DFT results

Crystal & Space group & System & Theory & Remark & Highest phonon wavenumber at q = 0 (without LO–TO splitting) [cm⁻¹] \\
\hline
Nb2W5 & R-3m & - & DFT (PBEsol) & without LO-TO splitting & 260 \\
HfAu$_{4}$ & I4/m, no. 87 & +0.5% [001] uniaxial strain & DFT (PBEsol) & without LO-TO splitting & 142 \\
Ca$_{6}$Mg$_{2}$N & Fm-3m, no. 225 & - & DFT-LDA & without LO-TO splitting & 339 \\
CaAl$_{2}$O$_{4}$ (monocalcium aluminate) & P2$_{1}$/m, no. 11 & +2.4% [100] uniaxial strain & r2SCAN meta-GGA & without LO-TO splitting & 767 \\